Calculated properties

Cd4HgZnTe6 (space group Cm), neutral Zn-on-Te antisite (site 5 of 6), 36-atom cell
functional: HSE
mean radial shift ⟨Δr⟩ of the defect's first neighbours (negative if inward): -0.032 Å
displacement d_max of the most displaced host atom: 1.161 Å

PdF4 (space group Cmce, #64), 2D form, 3 ML
functional: MS1
density of states N(E) averaged over approximately E_F ± 0.2 eV: 0.361 states/eV per atom

Mg3Zn3S4Se2 (space group Cm), Sb substituting for Se (next to 2 Mg and 2 Zn), 1 in 6
functional: HSE
unit cell dimension a: 14.90 Å
cell length b: 3.952 Å
c-axis length: 9.581 Å
average nearest-neighbor distance at the 4-coordinate dopant site: 2.677 Å
relative change in volume per atom: 1.410 %

Sc3HfPd4 (space group R-3m, #166), (11-20) face, 6.9 Å thick film
functional: HSE
vacuum work function: 3.61 eV

delafossite LaCuO2, tungsten incorporated on the copper sublattice (WCu), sublattice concentration 1/8
functional: r²SCAN+rVV10
remark: doubtful: differences from other cells or methods may come from unequal k-meshes, smearings or other settings
largest atomic spin magnetic moment: 0.456 Bohr magnetons

Janus SnSSe, neutral tin antisite on the selenium site (SnSe), periodic cell with 27 atoms
functional: r²SCAN+D3(BJ)
calculated HOMO-LUMO energy gap ΔE_HL: 0.000 eV

PtPd2Ag6 (space group C2/m, #12), (100) face, 8.4 Å thick film
functional: GGA-PBEsol
surface energy per unit area: 1.45 J/m²

TiVNi2SiGe3 (space group C2/m, #12)
functional: r²SCAN
remark: doubtful: the cell and its end members may not have kept one structure
enthalpy of mixing ΔH_mix from the I4/mmm end members TiVNi2Si4 and TiVNi2Ge4: 12.60 meV/atom

YCo2AlC (space group Cmcm, #63), (100) face, 3.8 Å thick film
functional: HSE12s
calculated band-gap energy: 0.00 eV

Sc4Ir7Ge6 (space group Im-3m, #229), silicon incorporated on the germanium sublattice (SiGe), sublattice concentration 1/12
functional: r²SCAN+SOC
substitution energy E_sub: -0.63 eV

Mg3Ni2In2 (space group R-3m, #166), (10-11) face, 11.5 Å thick film
functional: GGA-PBEsol
density of states N(E) averaged over approximately E_F ± 0.2 eV: 0.477 states/eV per atom

MgC2 (space group P42/mnm, #136)
functional: DD-r²SCANH
calculated widest gap in the density of states around E_F: 4.793 eV
calculated HOMO-LUMO energy gap ΔE_HL: 4.793 eV

Mg3Y3RhPd2 (space group P-62m, #189)
functional: GGA-PBEsol
volume per atom: 20.8 Å³ per atom

Fe2Nb2O7 (space group C2/m, #12), (010) face, 8.1 Å thick film
functional: r²SCAN
conduction band minimum below the vacuum level: 4.05 eV

BaSr4Ca8 (space group C2/m), (100) surface, 6.3 Å film
functional: r²SCAN
density of states N(E) averaged over approximately E_F ± 0.2 eV: 1.273 states/eV per atom

tetragonal SrTiO3, bismuth incorporated on the strontium sublattice (BiSr), sublattice concentration 1/8
functional: GGA-PBEsol
remark: doubtful
net μ_spin per cell: 0.300 Bohr magnetons
largest atomic spin magnetic moment: 0.036 Bohr magnetons